Simulation summary

AgBiF5 (C2/c), Cu substituting for Ag, 1 in 4
functional: HSE06
net spin moment of the cell: 0.000 μB
largest spin moment on one atom: 0.817 μB

BaAs2O6 (C2/c), Ge substituting for As (6-fold site), 1 in 8
functional: r2SCAN+D3(BJ)
net spin moment of the cell: 1 μB
largest spin moment on one atom: 0.132 μB